First-principles data

Crystal, Space group, Case, Functional, Result
Au2CuSn, P4mm, -, DFT (PBEsol), electronic density of states near the Fermi level (within about 0.2 eV) 0.279 states/eV per atom
monoclinic Se4SnW, "P2/m, no. 10", -, DFT (PBE), electronic density of states near the Fermi level (within about 0.2 eV) 0.371 states/eV per atom
WReS3Te, P3m1, -, DFT (PBEsol), electronic density of states near the Fermi level (within about 0.2 eV) 0.492 states/eV per atom; spin polarization ratio near the Fermi energy 1.25 %; largest local magnetic moment (spin contribution) 0.101 μ_B
211 MAX phase vanadium aluminium carbide, -, "under uniaxial strain of +3% in the [0001] direction, other dimensions fixed", DFT (PBEsol), "electronic density of states near the Fermi level (within about 0.2 eV) 0.576 states/eV per atom; E(ε) − E(0) 10.75 meV per atom; σ (uniaxial, tension positive) 9.437 GPa"
rhombohedral As2BIn, "R3m, no. 160", at the lattice parameters of InBP2, PW91, electronic density of states near the Fermi level (within about 0.2 eV) 0.112 states/eV per atom
B2 RuZr, -, -, LAK, electronic density of states near the Fermi level (within about 0.2 eV) 0.226 states/eV per atom; ⟨vF⟩ 6.815 10⁵ m/s
orthorhombic MgW, "Cmmm, no. 65", "(010) in-plane biaxial strain of -3%, no out-of-plane cell relaxation", DFT (PBEsol), electronic density of states near the Fermi level (within about 0.2 eV) 0.525 states/eV per atom; E(ε) − E(0) 33.18 meV per atom; average in-plane stress (σxx + σyy)/2 (tensile > 0) -11.41 GPa
tetragonal ordered Cd0.5Zn0.5O, "P4mm, no. 99", at the lattice parameters of CdSnO2, rev-vdW-DF2, electronic density of states near the Fermi level (within about 0.2 eV) 0.170 states/eV per atom; ⟨vF⟩ 3.808 10⁵ m/s
CoPt2Ni, Pmmm, -, optB88-vdW, electronic density of states near the Fermi level (within about 0.2 eV) 1.227 states/eV per atom; ⟨vF⟩ 2.982 10⁵ m/s; spin polarization ratio near the Fermi energy -52.98 %; largest local magnetic moment (spin contribution) 1.890 μ_B
hexagonal LaPd5, "P6/mmm, no. 191", (0001) plane strained biaxially by +3%, SCAN, electronic density of states near the Fermi level (within about 0.2 eV) 0.764 states/eV per atom; E(ε) − E(0) 18.19 meV per atom; average in-plane stress (σxx + σyy)/2 (tensile > 0) 5.291 GPa
Gd3AlC, Pm-3m, -0.5% biaxial strain in the (001) plane, DFT (PBE), electronic density of states near the Fermi level (within about 0.2 eV) 0.477 states/eV per atom; spin polarization ratio near the Fermi energy -13.03 %; largest local magnetic moment (spin contribution) 6.823 μ_B; E(ε) − E(0) 0.702 meV per atom; average in-plane stress (σxx + σyy)/2 (tensile > 0) -0.824 GPa
tetragonal CoGa5Hf, "P4/mmm, no. 123", at the lattice parameters of YCoGa5, DFT (PBE), electronic density of states near the Fermi level (within about 0.2 eV) 0.425 states/eV per atom